[r2SCAN] Tl2Cu2SnS4 (No. 72): electron effective mass along [010] = 0.26 m₀, electron effective mass along c = 0.38 m₀, a-axis electron effective mass = 0.69 m₀
[r2SCAN] La3MnWO6S3 (No. 176): electron eff. mass (ab plane) = 41 m₀, electron effective mass along c = 22 m₀
[r2SCAN] CsRu(SO4)2 (No. 148): electron eff. mass (ab plane) = 26 m₀
[r2SCAN] K2BeSi4O10 (No. 14): conduction-band effective mass 10° off the bc-plane normal = 0.55 m₀, electron mass transverse to that direction = 0.53 m₀